Bi<sub>2</sub>Au<sub>2</sub>Ca<sub>3</sub> (space group #71) was studied in r2SCAN+rVV10, where its net magnetic moment μ equals 0.00 μB/atom. Cd<sub>5</sub>TeSe<sub>4</sub> (space group #156) was studied in r2SCAN+rVV10, where its net magnetic moment μ equals 0.00 μB/atom. Within DFT (r2SCAN), AlB2-type zirconium diboride is found to have a net magnetic moment μ of 0.00 μB/atom. Ta2Se (space group P-3m1) was studied in vdW-DF-cx, where its net magnetic moment μ equals 0.00 μB/atom. Within DFT (r2SCAN), Co4Al3Si (space group Im-3m) is found to have a net magnetic moment μ of 0.00 μB/atom. InSr<sub>3</sub>P<sub>3</sub> (space group #62) was studied in r2SCAN+rVV10, where its net magnetic moment μ equals 0.00 μB/atom. Pd<sub>2</sub>Tc (space group #71) was studied in DFT (r2SCAN), where its net magnetic moment μ equals 0.00 μB/atom. Within DFT (r2SCAN), BaPd3Sn (space group Imma) is found to have a net magnetic moment μ of 0.00 μB/atom. Within DFT (r2SCAN), RhMo<sub>2</sub>B<sub>2</sub> (space group #58) is found to have a net magnetic moment μ of 0.00 μB/atom. hexagonal potassium bismuthide (space group #194) was studied in optB86b-vdW, where its net magnetic moment μ equals 0.00 μB/atom. CsSc(SeO3)2 (space group P63mc) was studied in r2SCAN+rVV10, where its net magnetic moment μ equals 0.00 μB/atom. Within r2SCAN+rVV10, AlGeSe (space group #166) is found to have a net magnetic moment μ of 0.00 μB/atom. Within DFT (r2SCAN), Zr<sub>2</sub>Hf<sub>3</sub>N<sub>4</sub> (space group #12) is found to have a net magnetic moment μ of 0.00 μB/atom. Within DFT (r2SCAN), LaRhSb (space group Pnma) is found to have a net magnetic moment μ of 0.00 μB/atom. Within r2SCAN+rVV10, Bi<sub>2</sub>Mg<sub>2</sub>Ca (space group #164) is found to have a net magnetic moment μ of 0.00 μB/atom. Pd5Au3 (space group Cmmm) was studied in DFT (r2SCAN), where its net magnetic moment μ equals 0.00 μB/atom.